{"compound": "vacancy-compensated Ga-doped HfO2 (monoclinic, P21/c) with 18.8% Ga on cation sites and 4.69% vacancies on O sites", "system": "0 GPa, Hf26Ga6O61 quasirandom supercell, single configuration", "method": "DFT-HSE06", "remark": "not checked against measurements", "computed energy gap (counting any defect levels) [eV]": 5.55}
{"compound": "V2N", "space_group": "P-31m", "system": "Ru_i migration", "method": "HSE06 on r²SCAN geometries", "remark": "not checked against measurements; a hybrid on so coarse a k-mesh is unreliable in a metal", "in-plane migration barrier, (001) plane [eV]": 2.12}
{"compound": "a-InGaZnO4 model prepared by cooling at 270 K/ps", "system": "O atom (bonded to 2 In and 1 Ga at 1.82 to 2.18 Å) (the lower in coupling of 2 such), pristine, quenched model 3", "method": "DFT-r2SCAN", "remark": "such values missed their lab check; a learned potential made the glass", "¹⁷O C_Q [MHz]": 4.54, "η (EFG)": 0.27}
{"compound": "a 4-layer stack of GaSe in AbbA BccB AbbA BccB stacking", "system": "sites lettered from the bottom, anions in capitals", "method": "rev-vdW-DF2", "remark": "not checked against measurements", "interlayer gap d between layers 1 and 2 from the bottom, measured between facing atomic planes [angstrom]": 3.212, "interlayer gap d between layers 2 and 3 from the bottom, measured between facing atomic planes [angstrom]": 3.210, "interlayer gap d between layers 3 and 4 from the bottom, measured between facing atomic planes [angstrom]": 3.213}
{"compound": "rutile TiO2 with 2 Ga_Ti and 1 V_O per 8-f.u. cell", "system": "most energetically favorable configuration examined, (110) film epitaxially constrained to the SnO2 lattice, symmetry P1", "method": "DFT (LDA)", "remark": "not checked against measurements; for one orientation of the dopants", "deformation energy vs. the unstressed lattice [meV per formula unit]": 234.9, "mean in-plane stress (positive for tension) [GPa]": 14.3, "in-plane strain ε_∥ applied via the basal lattice parameter (> 0 for tension) [%]": 3.85, "in-plane strain ε_c imposed through lattice constant c (tensile > 0) [%]": 8.36}
{"compound": "amorphous In-Ga-Zn oxide (In:Ga:Zn = 2:2:1)", "system": "O atom (bonded to 2 In and 2 Ga; to 1 In and 2 Ga without the defect; 3.30 Å from the defect) at interstitial H (charge -1; as H on metal; nearest metals In at 1.7 Å, Ga at 2.5 Å, Ga at 2.6 Å, Ga at 3.3 Å and Ga at 3.3 Å)", "method": "LAK on r²SCAN geometries", "remark": "such values missed their lab check; a learned potential made the glass; the structure isn't a minimum in HSE06; usually not the lowest form at this charge", "¹⁷O C_Q [MHz]": -2.65}
{"compound": "bulk solid YF3", "space_group": "Pnma", "system": "etch reaction YF3(s) + 2 CH4(g) → YF(CH3)2(g) + 2 HF(g)", "method": "rev-vdW-DF2//r²SCAN+rVV10", "remark": "only r2SCAN+rVV10 has a lab check's verdict", "overall ΔE per removed atom [eV]": 9.49}
{"compound": "gaseous SF", "system": "name: sulfur monofluoride", "method": "ωB97M-V without VV10//ωB97X-D3(BJ)", "remark": "not checked against measurements", "mean static electronic polarizability volume α′ [Å³]": 3.31}
{"compound": "gas-phase dissociation ZnMe(OH) → Zn(OH) + CH3", "method": "ωB97M-V//ωB97X-D3(BJ)", "remark": "not checked against measurements", "dissociation energy at 0 K [eV]": 3.27}
{"compound": "the reaction SiH2N(C(CH3)(NCH(CH3)2))(CH(CH3)2)* → SiHN(C(CH3)(NCH(CH3)2))(CH(CH3)2)* + H* on Ni-terminated δ-Ni2Si(100) (axes b < a < c)", "method": "r²SCAN+rVV10//rev-vdW-DF2", "remark": "the same calculation in rev-vdW-DF2 missed its lab check", "activation barrier relative to the adsorbed reactant [eV]": 0.32}
{"compound": "the reaction MoO2(CH3)Br* + H* → MoO2Br* + CH4* on Mo(111)", "method": "harmonic transition-state theory on RPBE//rev-vdW-DF2", "log10 of the forward reaction rate per site in s⁻¹ at unit coverages and 200 °C": 5.7, "log10 of the forward reaction rate per site in s⁻¹ at unit coverages and 300 °C": 7.2, "log10 of the forward reaction rate per site in s⁻¹ at unit coverages and 400 °C": 8.2, "base-10 logarithm of the per-site reverse rate constant in s⁻¹ at 300 °C and unit coverages": 3.1}
{"compound": "p(2×2) asymmetric-dimer reconstruction of clean Si(100)", "system": "S atom (bonded to 2 H, and to Si of the surface) of intact adsorbed H2S, coverage 0.85 × 10¹⁴ cm⁻²", "method": "PBEsol ΔSCF on r²SCAN+rVV10 geometries", "remark": "its lab check passed, but had no case like this; at best metastable, as a reacted form is lower", "S 2p3/2 core ionization energy (relative to the vacuum level of the surface with no adsorbate, calibrated using one experimental peak) [eV]": 169.36}
{"compound": "amorphous SiO2 film surface with an areal OH density of 4.1/nm²", "system": "trichloro(propyl)silane adsorbed, 1.45 nm² of surface per supercell", "method": "HSE06-D3(BJ)//r²SCAN+rVV10", "remark": "not checked against measurements; one patch of a glass that a learned potential made; the slab has a lower form", "molecular ΔE_ads (negative for binding) [eV]": -0.99}
{"compound": "interstitial O at the Σ3 (112)[1-10] symmetric tilt grain boundary in fluorite CoSi2", "system": "0.96 solute atoms/nm²", "method": "PBEsol + Landauer transport", "remark": "the same calculation in r2SCAN missed its lab check on pure metals' clean boundaries; may not be converged", "increase in resistance-area product over the clean boundary [fΩ m²]": 0.19, "AR [fΩ m²]": 1.79, "average reflection probability R [%]": 59.4, "Landauer conductance per unit area [×10¹⁵ S/m²]": 0.3317}
{"compound": "amorphous InGaZnO_x (In/Ga/Zn molar ratio 2/1/2)", "system": "In atom (with a share of the trapped electrons; neighbours O at 2.04, 2.18 and 2.19 Å; nearest metal Zn at 2.56 Å; 1.87 Å from the defect) at an O vacancy (charge 0; the missing O was bonded to 2 In and 2 Zn; nearest metals Zn at 1.8 Å, In at 1.9 Å, Zn at 2.2 Å, In at 2.5 Å and In at 2.9 Å)", "method": "LAK ΔSCF on r²SCAN geometries", "remark": "not checked against measurements; a learned potential made the glass; it may ionize in a larger cell", "ΔE_B(In 3d) with respect to the pristine-film In average [eV]": -0.72}
{"compound": "Ge(100)-(2×1) with 0.5 ML OH and 0.5 ML H, one of each per dimer, every OH on the same side of the dimer row", "system": "reaction O-H* + AlCl3 → O-AlCl2* + HCl (first ligand exchange), slab model with a 1.28 nm² lateral cell", "method": "RPBE//r²SCAN+rVV10", "remark": "not checked against measurements", "E_ads before reaction (negative = bound) [eV]": -1.11, "energy of reaction between isolated reactants and isolated products [eV]": -0.43, "energy of the adsorbed products relative to the separated reactants, before desorption [eV]": -0.20, "desorption energy E_des (gaseous product) [eV]": -0.24}
{"compound": "neutral Mn atom interacting with a neutral Lu atom in vacuum", "system": "lowest-energy electronic solution found", "method": "scalar-relativistic r²SCAN", "highest occupied one-electron energy level at an internuclear separation of 0.7 Å [eV]": -5.33, "highest occupied one-electron energy level at an internuclear separation of 0.8 Å [eV]": -4.73, "highest occupied one-electron energy level at an internuclear separation of 0.9 Å [eV]": -4.24, "highest occupied one-electron energy level at an internuclear separation of 1 Å [eV]": -3.93, "highest occupied one-electron energy level at an internuclear separation of 1.1 Å [eV]": -3.71, "highest occupied one-electron energy level at an internuclear separation of 1.2 Å [eV]": -3.60}
{"compound": "aqueous cleavage of the Si-O bond of Si(CH2Cl)(OH)2-OSiH3 (a cluster model of a low-k film or a silane's monolayer) by water (helped by H3PO4)", "system": "3 additional explicit waters, etchant concentration 1 mol/L, associative mechanism, alternative to the lowest-energy path located", "method": "PBE0-D3(BJ)/SMD//B3LYP-D4", "remark": "this method missed its lab check", "free energy of activation ΔG_act (25 °C, max. rise from reactants or any prior minimum) [kJ mol⁻¹]": 92.6}
{"compound": "a-Al2O3-coated a-InGaZn4O7", "system": "O atom (bonded to 1 H at 0.97 Å and 3 Al at 1.98 to 2.10 Å; bonded to the added H; 1.7 Å into the amorphous Al2O3 from the interface) at an O vacancy with added 2 H (charge +4; 0.1 Å into the amorphous InGaZn4O7 from the interface) in a stack", "method": "DFT-HSE06", "remark": "one small model of the interface; includes a wider rearrangement of the stack; the passivant doesn't stay bonded at the defect", "ground-state IAO charge of O [e]": -0.72}
{"compound": "Si2Cl6/H/Si0.5Ge0.5(100)-(2×1) with 1 ML H, i.e. one H per surface dimer atom", "system": "non-dissociative adsorption, θ = 0.82 nm⁻²", "method": "r²SCAN+rVV10", "remark": "one random arrangement of the alloy", "shortest non-bonded adsorbate Si to surface H distance [angstrom]": 2.67, "largest Δr(Si–Si) upon adsorption [angstrom]": 0.034, "largest change in silicon-chlorine bond length on adsorption [angstrom]": 0.007}
{"compound": "gas-phase dissociative electron attachment e⁻ + MgCl(OtBu) → MgCl + OtBu⁻", "method": "ωB97M-V//ωB97X-D3(BJ)", "remark": "not checked against measurements", "0 K thermochemical threshold energy [eV]": 2.38}
{"compound": "the gas-phase dissociative electron attachment e⁻ + SnMe2Br → SnMe2 + Br⁻", "method": "ωB97M-V//ωB97X-D3(BJ)", "remark": "not checked against measurements", "0 K thermochemical threshold energy [eV]": -0.84}
{"compound": "BH3 adsorbed on β-Si3N4(0001) with 6.0 NH2 and 6.0 NH per nm²", "system": "coverage 0.67 per nm², intact", "method": "rev-vdW-DF2//r²SCAN+rVV10", "remark": "not checked against measurements", "adsorption energy relative to ½ B2H6 [eV]": -0.67}
{"compound": "gas-phase electron-impact dissociative ionization RuH2(CO) + e⁻ → CO⁺ + RuH2 + 2e⁻", "method": "r²SCAN-D4//ωB97X-D3(BJ)", "remark": "not checked against measurements", "0 K thermochemical threshold energy [eV]": 16.66}